Simulation summary

[r2SCAN] nickel zinc germanide Ni5ZnGe3 [P63/mcm]: modulus of rigidity (G) = 35 GPa, elastic modulus = 97 GPa
[r2SCAN] scandium titanium carbide Sc4Ti9C11 [R-3m]: modulus of rigidity (G) = 80 GPa, elastic modulus = 206 GPa
[r2SCAN] ordered Zr0.5Ti0.5Rh3 [P63/mmc]: modulus of rigidity (G) = 109 GPa, elastic modulus = 283 GPa
[r²SCAN+rVV10] copper tin antimonide Cu4Sn3Sb [P-6m2]: modulus of rigidity (G) = 38 GPa, elastic modulus = 100 GPa
[r2SCAN] Hf(CO3)2 [P21/c]: modulus of rigidity (G) = 20 GPa, elastic modulus = 44 GPa
[r2SCAN] CsHfAsS [P21/m]: modulus of rigidity (G) = 31 GPa, elastic modulus = 76 GPa
[r2SCAN] potassium copper thorium sulfide K2Cu2ThS4 [C2/m]: modulus of rigidity (G) = 21 GPa, elastic modulus = 54 GPa
[r2SCAN] Ir6Pt2B8IBr2 [P-1]: modulus of rigidity (G) = 23 GPa, elastic modulus = 59 GPa